First-principles data

Calculations on silver (100) surface, bare before adsorption, with 3.0 × 10¹⁴ F atoms/cm² adsorbed (1.33 nm² cell) with r²SCAN+rVV10 yield an avg. Bader partial charge, added F on 4 Ag of -0.73 e and a mean F-Ag bond length for added F bonded to 4 Ag of 2.391 Å.
With LAK on r²SCAN geometries, we obtain for a Zn atom (bonded to 4 O at 1.90 to 2.12 Å) in amorphous indium gallium zinc oxide with an atomic ratio of In:Ga:Zn = 5:1:6 (defect-free, quenched sample 6) (remark: such values missed their lab check; a learned potential made the glass) a zinc-67 quadrupolar coupling C_Q of 28.7 MHz.
Calculations on *C2H4 + *O → *CH2CH + *OH on Ir(100) with harmonic transition-state theory on rev-vdW-DF2 (remark: this method missed its lab check on barriers) yield a log10 of the forward rate coefficient in s⁻¹ per surface site at 200 °C, for unit coverages of the reactants of 3.7, a log10 of the forward rate coefficient in s⁻¹ per surface site at 300 °C, for unit coverages of the reactants of 5.2, a log10 of the forward rate coefficient in s⁻¹ per surface site at 400 °C, for unit coverages of the reactants of 6.3 and a log10 of the reverse reaction rate per site in s⁻¹ at unit coverages and 300 °C of 1.2.
Calculations on an O atom (bonded to 2 In and 1 Ga; 3.95 Å from the defect) at interstitial H (charge -1; as a hydroxyl; nearest metals Ga at 2.4 Å, In at 2.5 Å, In at 2.7 Å, In at 2.9 Å and In at 3.0 Å) in amorphous ternary oxide containing indium and gallium in a mole ratio of 2 to 1 with r²SCAN (remark: such values missed their lab check; a learned potential made the glass; the structure isn't a minimum in HSE06; it may ionize in a larger cell; metals trap two of the electrons, and in HSE06 such forms are almost never as stable as charge +1) yield a ¹⁷O quadrupolar coupling constant C_Q of 5.16 MHz and an electric-field-gradient (EFG) asymmetry η of 0.74.